Calculated properties

r2SCAN+rVV10 predicts that AgCuPtS₂ (space group Cmc2₁, #36) has a density ρ of 8.42 g/cm^3, a decomposition energy (negative if stable) of 89 meV per atom and a cohesive energy of 4.15 eV/atom.

DFT-r2SCAN predicts that La₂NbO₄ (space group I4̄m2, #119) has a density ρ of 6.21 g/cm^3, a decomposition energy (negative if stable) of 119 meV per atom, a cohesive energy of 6.85 eV/atom and a D(EF) of 0.13 per eV per atom.